SiO2(0001) (α-quartz, initially bare, Si-O-Si terminated) after O → 2 F substitution at 3.5 sites/nm² (simulation cell with a 1.44 nm² cross-section parallel to the surface) was studied in r2SCAN+rVV10 (remark: a rebuilt layer, which a real surface needn't reach; from a provisional projection), where its mean ICOHP in the starting surface of the silicon–oxygen back bonds that remain intact, surface Si subsequently bonded to 1 added F equals -9.12 eV and its avg. ICOHP (Si–O back bonds, intact), after modification, surface Si bound to 1 added F equals -9.09 eV. an O vacancy in a stack of monoclinic HfO2(010) sandwiched between Pt(111) electrodes (N = 9.4×10¹³ cm⁻², m-HfO2 site coordinated to 3 Hf, 4.5 Å from the electrode's outermost plane at interface 2) was studied in r²SCAN (remark: one site in one model; includes a wider rearrangement of the stack; only its sign was checked against measurements), where its electron Schottky barrier shift (positive if the effective work function rises) equals -0.39 eV.